BrFN$_2$Ti$_2$ (space group P4mm, no. 99) by r2SCAN+rVV10 => computed VBM–CBM gap 0.93 eV
HfO$_3$Ra (space group Pm$\bar{3}$m, no. 221) by HSE => computed VBM–CBM gap 5.21 eV
LaPtRh$_3$SbTe$_3$Y$_3$ (space group P6$_3$mc, no. 186) by r2SCAN+rVV10 => mass per unit volume 8.38 g/cm³, ΔE vs. competing phases 52 meV per atom, cohesive energy E$_c$ 5.51 eV atom⁻¹, density of states at the Fermi energy 0.13 per eV per atom
manganese(II) fluoride (space group C2/m, no. 12) by r2SCAN+U => computed minimum direct energy gap 3.47 eV [measured: MnF2 (rutile, P42/mnm): band gap = 9.0 eV]
O$_6$UW (space group P2$_1$/c, no. 14) by r2SCAN+U => modulus of rigidity 20 GPa, Young's modulus 44 GPa
TiMoC2 (space group I41/amd) by GGA-PBEsol => ω$_{ln}$ 20.3 meV, λ$_L$ (clean limit) 51 nm, intrinsic coherence length ξ$_0$ 14 nm, relative width of the superconducting gap distribution on the Fermi surface 34 %, product λ⟨ω²⟩ of EPC constant and mean square phonon frequency 1455 meV²
Re2IrGaGe4 (space group P-4n2) by HSE => computed minimum direct energy gap 1.18 eV
Ge$_4$Mg$_3$Pb$_4$S$_{16}$Tl$_2$ (space group I$\bar{4}$2d, no. 122) by HSE => magnetization M 0.00 μB per atom